Simulation summary

perturbation theory (r2SCAN) run on MgBeSi₂As₄ in No. 82 finished: electronic permittivity, as AMSET was given it = 9.4
perturbation theory (r2SCAN+U) run on ZrSnO3 in R-3 finished: electronic permittivity, as AMSET was given it = 4.6
perturbation theory (r2SCAN) run on RbCaAs in No. 129 finished: electronic permittivity, as AMSET was given it = 5.2
perturbation theory (r2SCAN) run on In₃GaN₄ in No. 8 finished: electronic permittivity, as AMSET was given it = 8.2